Al4HfC4 (P-3m1) by r²SCAN -> shear modulus 135 GPa, Young's modulus 327 GPa, Poisson ratio 0.21, density 5.29 g/cm³, hydrostatic bulk modulus 188 GPa, universal anisotropy index 0.10